We ran rVV10 on monoclinic SnGeMnTe4 (Cm) and found that its mean density of states in a window of roughly ±0.4 eV centred on EF is 0.435 states/eV per atom, its spin polarization near EF is 15.37 % and its maximum local spin moment is 3.709 Bohr magnetons.

We ran GGA-PBEsol on Lu3Bi2SbO6 (C2/m) (remark: doubtful) and found that its mean density of states in a window of roughly ±0.4 eV centred on EF is 0.186 states/eV per atom.

We ran r²SCAN on orthorhombic intermetallic Nb5Cr (Cmmm) and found that its mean density of states in a window of roughly ±0.4 eV centred on EF is 1.204 states/eV per atom and its frequency of the highest optical mode at Γ in the computed cell is 244.9 cm^-1.

When orthorhombic intermetallic Pd9AlIn2 (Immm) is calculated with TM, the mean density of states in a window of roughly ±0.4 eV centred on EF is 0.535 states/eV per atom.